First-principles data

1. anatase-type zirconia (I41/amd), under uniaxial strain of +3% in the [001] direction: DFT-LDA strain energy Es 5.045 meV atom⁻¹, axial stress under uniaxial loading (tensile positive) 3.892 GPa
2. ordered YSc0.5In0.5N2 (R3m), ε_biax = -1.2% in the (0001) plane: DFT (PBE) a 3.346 Å, unit-cell parameter c 32.81 Å, mass per unit volume 6.163 g/cm^3, average nearest-neighbor distance 2.346 Å, shortest Y–neighbor distance in the first coordination shell 2.381 Å, maximum distance from Y to its first-shell neighbors 2.422 Å
3. ordered Mg0.5Zn0.5S0.5Se0.5 (P3m1), ε_biax = +1.5% in the (0001) plane: DFT (PBE) harmonic mean of the directional hole effective masses 0.513 m_0, strain energy Es 2.980 meV atom⁻¹, average in-plane stress (tensile positive) 1.419 GPa
4. ordered PbS0.75Se0.25 (R-3m), ε_biax = -4.5% in the (0001) plane: DFT (PBE) (remark: doubtful: it includes the strain energy of another functional's geometry) strain energy Es 48.84 meV atom⁻¹